DFT results

At the DD-RSH-CAM level, Se vacancy in AgHg2AlSe4 (I-42m) (remark: further charges may be stable) shows a (2+/0) charge transition level above the VBM of 0.91 eV and a (2+/0) charge transition level below the CBM of 0.41 eV.

According to r2SCAN, the 197Au Mössbauer parameters of Sc-Au-Sn compound ScAuSn (P6₃mc) has a quadrupole splitting ΔEQ of Au of 0.35 mm/s, a Vzz at the Au nucleus of 3.32 ×10²¹ V/m² and an EFG asymmetry (Au) of 0.00.

At the HSE06 level, a Sb-on-Sn substitution in SnCdCu₂Te₃S (Cm) shows a (+/0) charge transition level above the VBM of 0.37 eV and a (+/0) charge transition level below the CBM of 0.36 eV.

According to r2SCAN, titanium tin oxide (TiSnO₄) (I4₁md) (temperature: 300 K) has an a-axis phonon thermal conductivity κph of 3.8 W/(m K), a κ_lat (b axis) of 3.8 W/(m K) and a lattice thermal conductivity along the c axis of 3.3 W/(m K).

According to r2SCAN+rVV10 shifted to the HSE06 gap, silver dichloride (C2/m) has a n at 589 nm of 0.78.

At the r2SCAN+rVV10 level, Bi(0001) on a B-terminated ZrB₂(0001) substrate shows a work of adhesion (capped at twice the metal surface energy) of 0.48 J m-2.

According to r2SCAN with HSE06 band edges, an Y-on-Ba substitution in barium tantalum fluoride (BaTaF₇) (Pa3̄) (4b (0.5 0.5 0.5), allowed μi giving the lowest defect E_form) (remark: further charges may be stable) has a ΔHf (EF = E_VBM + Eg/2) of -1.14 eV.

At the r2SCAN+rVV10 level, Ag2MgGeSe4 (I-4) shows an rms atomic displacement of silver per Cartesian direction at 298 K of 0.211 Å, an rms atomic displacement of magnesium per Cartesian direction at 298 K of 0.147 Å, an rms atomic displacement of germanium per Cartesian direction at 298 K of 0.115 Å and an rms atomic displacement of selenium per Cartesian direction at 298 K of 0.146 Å.

According to r2SCAN+rVV10, the 193Ir Mössbauer spectrum of CsNiIrBr6 (P312) has a quadrupole splitting ΔEQ of Ir of 0.34 mm/s, a Vzz at the Ir nucleus of 2.21 ×10²¹ V/m² and an EFG asymmetry (Ir) of 0.00.

At the r2SCAN level, Ba3BiHf2O9 (P-3m1) shows an E above hull of 53 meV per atom, an E_coh per atom of 6.16 eV per atom and an E_form (SOC) of -3.012 eV per atom.

According to r2SCAN+rVV10 with HSE06 band edges, a Te-on-O antisite defect in LiRb₅O₂Te (P4/mmm) (growth conditions giving the lowest defect formation energy) has a ΔHf (EF = E_VBM + Eg/2) of 2.17 eV.

According to r2SCAN+rVV10 shifted to the HSE06 gap, calcium bromide (CaBr₄) (P1̄) has a calculated onset–gap separation (E_onset − E_gap) of 0.22 eV.